Compound & Space group & Case & Functional & E_vac − E_VBM [eV] \\
\hline
Ca3Ga2P4 & C2/c & (110) facet, top layer P, then Ga, from the bulk band edges & r²SCAN & 3.9 \\
Ba2Zn3As2O2 & I4/mmm & (103) facet, top layer ZnO, then BaZn, from the bulk band edges & HSE & 3.9 \\